| compound | space group | method | remark | E$_{TS}$(CO$_{2}$ dissociation, r²SCAN) [eV] |
|---|---|---|---|---|
| (100) As$_{4}$SiSnZn$_{2}$ surface | I-4 | r²SCAN | on (100), C next to Sn and Zn, O to Sn, at a higher saddle than the lowest, with the bond at 1.27 Å | 0.82 |